Simulation summary

Within HSE06//r²SCAN+rVV10, the removal of one surface atom as Si(g) on dimerized Si<sub>0.5</sub>Ge<sub>0.5</sub>(100) (2×1) with one H at each end of every dimer, after O adsorption at an areal density of 19.6 atoms per nm² (1.23 nm² surface cell) (remark: not checked against measurements; a rebuilt layer, which a real surface needn't reach; an upper bound; one random arrangement of the alloy) is found to have a removal energy at the easiest site found, with any ligands taken from the surface of 8.00 eV.